Calculations on In2GaAl2As5 [I-4m2, No. 119] with LDA (remark: doubtful: it includes the strain energy of another functional's geometry) yield a formation energy of -0.3 eV/atom.

With BLYP, we obtain for Ti3Ga5 [Pmmm, No. 47] a formation energy of -0.3 eV/atom.

With PBEsol, we obtain for Ta2Co [I4/mcm, No. 140] (-1% biaxial strain in the (001) plane) a density of states within about 0.2 eV of the Fermi level of 0.815 states/eV per atom, an energy relative to the unstrained cell of 4.255 meV/atom and a mean in-plane stress, positive in tension of -4.589 GPa.

Calculations on CaAu3B [P4mm, No. 99] with r2SCAN+rVV10 yield a formation energy of -0.3 eV/atom.